First-principles data

crystal  space group  system  measured  functional  remark  result
LaAu  Cmcm, #63  biaxial ε_∥ = -0.5%, (001) plane  -  PBEsol  -  electronic density of states near the Fermi level (within about 0.2 eV) 0.720 states/eV per atom; mean Fermi velocity ⟨v_F⟩ 4.381 10⁵ m/s; energy relative to the unstrained structure 0.292 meV per atom; average of the two in-plane principal stresses (tension taken as positive) -0.396 GPa
Bi2Sb2Se3Te3  R3m, #160  biaxial ε_∥ = -2%, (0001) plane  -  PBE+D3(BJ)  -  energy relative to the unstrained structure 6.015 meV per atom; average of the two in-plane principal stresses (tension taken as positive) -1.645 GPa
PtSe2 (platinum diselenide)  -  2D sheet, biaxial in-plane strain ε = -1.5%  -  PBE+SOC  -  electron affinity (EA) 4.28 eV
Pt4SiGe3  Pm, #6  biaxial ε_∥ = -1%, (100) plane  -  PBE  -  electronic density of states near the Fermi level (within about 0.2 eV) 0.234 states/eV per atom
K2AgLuCl6  Fm-3m  at 4 GPa  -  PBE  -  average volume per atom 26.6 Å³/atom
HfZrPt6B  P4mm, #99  -  -  SevenNet-0 (machine-learned potential)  -  formation energy per atom -0.91 eV/atom
HfTi3Si4  Pmmm  +2.25% shear strain between [001] and [100]  -  PW91  -  computed band gap 0.00 eV
PbHgSSe  P6_3mc, #186  -  -  rev-vdW-DF2  -  average volume per atom 28.9 Å³/atom
CrS2  -  sheet  -  PBEsol  -  electron affinity (EA) 4.95 eV
NiCo2S4  Fd-3m  -0.75% biaxial strain in the (001) plane  -  PBE  -  electronic density of states near the Fermi level (within about 0.4 eV) 0.530 states/eV per atom
WPO5  P4/nmm, #129  -  -  MACE-MPA-0 (machine-learned potential)  -  lowest zone-centre optic mode frequency (negative when imaginary) -59.52 cm-1
BaPtSb  P-6m2, #187  -  -  WC  -  electronic density of states near the Fermi level (within about 0.2 eV) 0.675 states/eV per atom
SnSSe  Cm  -2% biaxial strain in the (001) plane  -  r²SCAN+D3(BJ)  -  computed smallest direct gap 1.052 eV
SiO2 (silica)  Fd-3m, #227  -  SiO2 (phase not stated): band gap = 9.0 eV (300 K)  GW (G0W0@PBE)  -  computed band gap 8.48 eV
NaLaSn2O6  Fm-3m, #225  at 7.5 GPa  -  r2SCAN  doubtful  hole effective mass m_h* harmonically averaged over directions 1.165 mₑ
NbSiC2  P3m1, #156  biaxial ε_∥ = -2%, (0001) plane  -  PBE  -  cell length a 3.147 Å; unit cell dimension c 16.77 Å; ρ 5.021 g/cm3; nearest-neighbor distance averaged over all atoms 1.954 Å; min. C–1NN distance 1.893 Å; largest C–ligand distance in the first coordination shell 2.161 Å
B2 RuNb  -  -  -  PBEsol+SOC  -  electronic density of states near the Fermi level (within about 0.2 eV) 1.527 states/eV per atom; mean Fermi velocity ⟨v_F⟩ 3.414 10⁵ m/s
KLaSn2O6  P4/mmm, #123  -1.5% strain applied along the [001] axis  -  PBEsol  -  average electron effective mass 0.21 mₑ
CrMn2Te3  C2/m, #12  -  -  PBEsol  -  cell length a 20.67 Å; unit-cell edge length b 3.981 Å; unit cell dimension c 6.120 Å; ρ 7.182 g/cm3; nearest-neighbor distance averaged over all atoms 2.749 Å; angle β between the conventional lattice vectors a and c 90.02 deg
TaHfS3Te  P3m1, #156  at 0.5 GPa  -  PBE+D3(BJ)  -  average volume per atom 21.5 Å³/atom
Si5C4Ge  I-4m2, #119  -  -  r2SCAN  -  formation energy per atom -0.04 eV/atom
CuMg4As3  P-6m2, #187  -  -  PBE+D3  -  electronic density of states near the Fermi level (within about 0.2 eV) 0.167 states/eV per atom
HfZrGe2O8  I-4, #82  +3% (100) biaxial strain, out-of-plane dimension fixed  -  HSE06@PBE  -  computed band gap 5.44 eV
Ge4SSe2Te  Pm, #6  biaxial ε_∥ = -1%, (001) plane  -  r2SCAN  -  hole effective mass m_h* harmonically averaged over directions 0.431 mₑ
TiSiO4 (titanium orthosilicate)  Cmmm, #65  -  -  mBJ  -  average electron effective mass 1.09 mₑ
InBa2NbO6  P4/mmm  at 1.5 GPa  -  r2SCAN  -  average volume per atom 14.3 Å³/atom
As2STe2  -  2D sheet  -  PBEsol  doubtful  electron affinity (EA) 5.10 eV
WMoSe2Te2  P-6m2, #187  -  -  LDA  -  average electron effective mass 0.48 mₑ
NaLaAg10  P6/mmm, #191  -  -  PBEsol  -  average volume per atom 20.1 Å³/atom
LaFe3O6  P3m1, #156  -  -  r2SCAN  not the ground state; doubtful: it includes the strain energy of another functional's geometry  formation energy per atom -1.80 eV/atom
CuPt-ordered InGaSb2  -  +2.4% (0001) biaxial strain, out-of-plane dimension fixed  -  PBE  -  lowest zone-centre optic mode frequency (negative when imaginary) 38.31 cm-1
Nb2SSe3  P3m1, #156  -  -  HSE06  -  computed band gap 0.00 eV